[PBEsol+SOC] SbSrTi (I4/mmm, No. 139): density of states within about 0.2 eV of the Fermi level = 1.130 states/eV per atom